Computed values

With transition-state theory on optB88-vdW//r2SCAN+rVV10, we obtain for the reaction Ru(chd)(CO)3 → Ru(chd)(CO)3* (between the inhibitors; Ru(chd)(CO)3 = tricarbonyl(1,3-cyclohexadiene)ruthenium) at a full inhibitor layer of butanal (bound by butanal → C4H7O* + ½ H2; 3.8 per nm²), less one molecule per cell, on clean Ru(0001) (1.57 nm² cell, gas at 10 Pa) (remark: not checked against measurements; from a constrained structure, not a true saddle; the inhibitors move aside, over an unknown barrier; the top may be a constrained point on the way into the layer; with estimated vibrations) a decadic logarithm of the rate coefficient in s⁻¹ for reaction out of the adsorbed state at 250 °C of 5.1.

Calculations on the reaction [C8H11O2Si]* + Mo(CO)6 → [C8H11O2Si]Mo(CO)5* + CO at a full inhibitor layer of trimethoxy(phenyl)silane (bound by SiPh(OMe)3 + H* → SiC8H11O2* + CH4O; 2.1 per nm²), less one molecule per cell, on amorphous SiO2 with 4.1 OH/nm² (1.45 nm² cell, gas at 10 Pa) with transition-state theory on optB88-vdW//r2SCAN+rVV10 (remark: not checked against measurements; one patch of a glass that a learned potential made; the reference layer relaxed to a lower form; the slab has a lower form; with estimated vibrations) yield a decadic logarithm of the rate coefficient in s⁻¹ for reaction out of the adsorbed state at 250 °C of -3.8.

Calculations on the reaction Ru(chd)(CO)3 → C9H7O3Ru* + H* (by C-H scission, with the H going to the surface's N; Ru(chd)(CO)3 = tricarbonyl(1,3-cyclohexadiene)ruthenium) on bare TiN(100) slab (1.16 nm² cell, gas at 10 Pa) with transition-state theory on optB88-vdW//r2SCAN+rVV10 (remark: r2SCAN+rVV10 missed its lab check on sticking probabilities; with estimated vibrations) yield a decadic logarithm of the rate coefficient in s⁻¹ for reaction out of the adsorbed state at 250 °C of 1.3.

With transition-state theory on rev-vdW-DF2//r2SCAN+rVV10, we obtain for the reaction O-H* + MoO2Cl2 → O-MoO2Cl* + HCl at a full inhibitor layer of butanethiol (bound by BuSH + OH* → C4H9S* + H2O; 3.3 per nm²) on amorphous HfO2 with 6.7 OH per nm² (1.19 nm² cell, gas at 10 Pa) (remark: not checked against measurements; from a constrained structure, not a true saddle; one patch of a glass that a learned potential made; the top may be a constrained point on the way into the layer; with estimated vibrations) a decadic logarithm of the rate coefficient in s⁻¹ for reaction out of the adsorbed state at 400 °C of 5.7.

Calculations on the reaction Mo(CO)6 → Mo(CO)5* + CO* at a full inhibitor layer of butylphosphonic acid (bound by BuPO3H2 → PC4H10O3* + ½ H2; 5.4 per nm²), less one molecule per cell, on clean W(110) (1.48 nm² cell, gas at 10 Pa) with transition-state theory on optB88-vdW//r2SCAN+rVV10 (remark: not checked against measurements; a higher saddle may lie on the way; from a constrained structure, not a true saddle; the inhibitors move aside, over an unknown barrier; the reference layer relaxed to a lower form; with estimated vibrations) yield a decadic logarithm of the rate coefficient in s⁻¹ for reaction out of the adsorbed state at 250 °C of -18.1.

Calculations on the reaction O-[C3H9Si]* + MoCl5 → O-MoCl4* + [C3H9Si]Cl at a full inhibitor layer of (dimethylamino)trimethylsilane (bound by SiMe3(NMe2) + H* → SiC3H9* + C2H7N; 2.7 per nm²), less one molecule per cell, on amorphous Al2O3 with 7.2 OH per nm² (1.11 nm² cell, gas at 10 Pa) with transition-state theory on optB88-vdW//r2SCAN+rVV10 (remark: not checked against measurements; one patch of a glass that a learned potential made; the slab has a lower form; with estimated vibrations) yield a decadic logarithm of the rate coefficient in s⁻¹ for reaction out of the adsorbed state at 400 °C of 1.2.

With transition-state theory on ωB97M-V//r2SCAN+rVV10, we obtain for the reaction Mo(cht)(CO)2* + H2 → Mo(cht)(CO)(H2)* + CO on Mo(cht)(CO)2* on a-Si3N4 (4.3 NH2 and 4.3 NH per nm²), formed via Mo(cht)(CO)3 → Mo(cht)(CO)2* + CO (1.16 nm² cell, gas at 10 Pa) (remark: not checked against measurements; its edge-sharing tetrahedra may be unusually reactive; one patch of a glass that a learned potential made; the slab has a lower form; with estimated vibrations) a decadic logarithm of the rate coefficient in s⁻¹ for reaction out of the adsorbed state at 250 °C of -6.3.